Calculations on (Hf, C)-codoped zb-AlN (Hf on 4.17% of cation sites, C on 4.17% of anion sites) (fully relaxed Al46Hf2C2N46 supercell, one special quasi-random structure) with r²SCAN+rVV10 yield a mean atomic charge of Al from Bader analysis of 2.49 e, a mean atomic charge of Hf from Bader analysis of 2.18 e, a mean atomic charge of C from Bader analysis of -2.67 e and a mean atomic charge of N from Bader analysis of -2.47 e.